Calculated properties

According to binary-encounter-Bethe (BEB) theory on Hartree-Fock orbitals with an ωB97M-V threshold, gaseous BMe2(acac) (name: (acetylacetonato)dimethylborane) (remark: not checked against measurements) has an electron ionization (EI) cross-section peak energy of 80 eV.
At the PBEsol ΔSCF on r²SCAN+rVV10 geometries level, a Cl atom (bonded to In, and to Ir of the surface; one of 2 alike) of intact adsorbed InCl3 on O-covered Ir(111) (0.25 ML, fcc sites, 2×2) (coverage 0.98 per nm²) (remark: its lab check passed, but had no case like this; partly dissociated, with a bond stretched by over 18%) shows an E_B(Cl 2p3/2) (E_F = 0, calibrated to one experimental line) of 197.59 eV.